compound & symmetry & system & method & remark & result \\
\hline
SrBi$_{2}$SnO$_{6}$ & R3 & - & DD-r2SCANH & - & calculated smallest direct gap 4.750 eV \\
KC$_{2}$N$_{2}$I & C2/m & uniaxially strained by +2% along [010], zero transverse strain & DD-RSH-CAM & - & calculated smallest direct gap 8.159 eV \\
C$_{7}$H$_{8}$S & P2$_{1}$ & - & r2SCAN+D3(BJ) & - & calculated smallest direct gap 3.763 eV \\
Cu$_{2}$HgSiS$_{4}$ & I$\bar{4}$2m & at 2 GPa & r2SCAN+D3(BJ) & - & calculated smallest direct gap 0.848 eV \\
MgLa2SiO6 & R-3 & -3.6% biaxial strain in the (0001) plane, other dimensions held & HSE & - & calculated smallest direct gap 5.243 eV; energy relative to the unstrained cell 44.09 meV/atom; mean in-plane stress, positive in tension -18.85 GPa \\
Al$_{5}$InP$_{2}$As$_{4}$ & P3m1 & uniaxially strained by -1% along [1$\bar{1}$00] & DD-r2SCANH & - & calculated smallest direct gap 2.240 eV \\
C8H14O4 & P1 & at 0.5 GPa & MN12-SX & - & calculated smallest direct gap 7.008 eV \\
Sn4H8N2S2 & C2/c & +1% biaxial strain in the (001) plane & DSH & - & calculated smallest direct gap 3.800 eV \\
MgPb$_{4}$S$_{3}$Se$_{2}$ & R3m & - & r²SCAN & - & calculated smallest direct gap 1.285 eV \\
Cd$_{4}$Hf$_{3}$SnO$_{12}$ & P$\bar{1}$ & - & N12-SX & - & calculated smallest direct gap 3.858 eV; median energy of the optical transitions 9.864 eV \\
Ba$_{3}$ZrTi$_{2}$O$_{9}$ & Pmm2 & +1% (010) biaxial strain & HSE & - & calculated smallest direct gap 4.042 eV \\
BaAgAuSiTe$_{3}$Se & P1 & - & evGW@r2SCAN & - & calculated smallest direct gap 1.270 eV \\
Sc6AsN5 & P31m & - & DFT-LDA & doubtful: it relaxed to a cell whose proportions differ from the given one's by over 8% & calculated smallest direct gap 1.739 eV \\
YInTa$_{2}$O$_{8}$ & P2 & same cell size and shape as LaYTa$_{2}$O$_{8}$ & HSE & - & calculated smallest direct gap 4.745 eV; median energy of the optical transitions 9.528 eV \\
LaLuAl2O6 & P4/mmm & - & HSE & - & calculated smallest direct gap 5.205 eV \\
GaInAl2N4 & C2/m & - & CAM-B3LYP & - & calculated smallest direct gap 6.500 eV \\
Mg$_{2}$CdGeO$_{4}$ & Cm & - & HSE06@PBE & - & calculated smallest direct gap 2.034 eV \\
CuAuBi$_{2}$Te$_{6}$ & Cm & - & HSE & - & calculated smallest direct gap 0.697 eV \\
GaB$_{3}$N$_{2}$P$_{2}$ & - & 2D slab & GW (G0W0 from r2SCAN) & - & calculated smallest direct gap 3.810 eV \\
CdTiN$_{2}$ & P3m1 & same cell size and shape as ZnTiN$_{2}$ & HSE & - & calculated smallest direct gap 2.668 eV; hole mass (harmonic mean over directions) 0.418 m_e \\
Mg$_{2}$HfZrN$_{4}$ & P2/m & +2% (001) biaxial strain & GGA-PBEsol & - & calculated smallest direct gap 1.008 eV \\
Cu$_{2}$ZnSnS$_{4}$ & I$\bar{4}$ & at 4 GPa & HSE & - & calculated smallest direct gap 1.608 eV; hole mass (harmonic mean over directions) 0.428 m_e \\
SnPbGe6Se6Te2 & Pm & - & r²SCAN & doubtful: the gap is so narrow that the bands may be crossed or inverted & calculated smallest direct gap 0.130 eV \\
palmierite-type Ba3Nb2O8 & R-3m & - & M08-SO & - & calculated smallest direct gap 8.270 eV \\
ordered Sb₂S₀.₅Se₀.₅Te₂ & - & ultrathin sheet, +2% uniaxial strain along a shortest lattice vector, other dimensions held & HSE06@PBE & - & calculated smallest direct gap 1.207 eV \\
C$_{10}$Br$_{8}$ & P2$_{1}$/c & - & HSE03+SOC & - & calculated smallest direct gap 2.619 eV \\
Ag$_{2}$InGaO$_{4}$ & P$\bar{3}$m1 & - & HSE & - & calculated smallest direct gap 2.767 eV \\
La4SiGeBr4 & P2/m & +1.2% shear strain between [100] and [010] & HSE06+D3 & - & calculated smallest direct gap 0.710 eV; energy relative to the unstrained cell 0.387 meV/atom; shear stress 0.299 GPa \\
Ba$_{2}$SnI$_{6}$ & R$\bar{3}$m & same cell size and shape as Sr$_{2}$SnI$_{6}$ & rev-vdW-DF2 & - & calculated smallest direct gap 1.992 eV \\
Ga$_{4}$AlInN$_{6}$ & R3 & +2% (11$\bar{2}$0) biaxial strain & HSE & - & calculated smallest direct gap 2.728 eV; energy relative to the unstrained cell 10.57 meV/atom; mean in-plane stress, positive in tension 7.159 GPa \\
C$_{8}$H$_{6}$O$_{4}$S$_{2}$W & P$\bar{1}$ & at 1 GPa & r2SCAN0 & - & calculated smallest direct gap 3.294 eV \\
Li$_{4}$NiPtSe$_{4}$ & Cm & - & evGW0@PBEsol & - & calculated smallest direct gap 1.439 eV \\